We ran r2SCAN+rVV10 on rhombohedral CdAl4P4Se (R3m) and found that its volumetric mass density is 3.25 g/cm³, its energy above the lowest-energy combination of other phases is 29 meV per atom and its atomisation energy per atom is 4.03 eV/atom. We ran a fit to the RPA's screening (on r2SCAN's bands) on tetragonal AgGa2AsSe2 (I-4m2) and found that its screening wavenumber is 1.20 Å⁻¹. We ran r²SCAN on the (110) orthorhombic ErFe5Al7 surface (Imm2) and found that its γ_surf is 1.92 J/m^2. We ran r2SCAN+D4 on orthorhombic ordered GeTe0.5S0.5 (Pmc21) and found that its net magnetization is 0.00 μB/atom. When the (001) monoclinic Zr8C2N3 surface (C2/m) is calculated with r²SCAN, the work function is 3.74 eV. We ran TASK on AlGeO3 (P-31m) and found that its calculated energy difference ΔEg between the smallest direct and fundamental band gaps in TASK is 0.00 eV. We ran the study of a defect (r2SCAN, against HSE06's band edges) on the Ni_{i} defect in rhombohedral Y3BiO6 (R-3) and found that its E_form (mid-gap Fermi level, growth conditions favoring the defect) is 2.39 eV and its interstitial formation energy at mid-gap (elemental reference) is 2.26 eV. When monoclinic Y2IrCu3 (P21/m) (spin-unpolarized) is calculated with r²SCAN, the volumetric mass density is 8.63 g/cm³, the atomisation energy per atom is 4.93 eV/atom and the density of states at the Fermi level is 0.476 per eV per atom.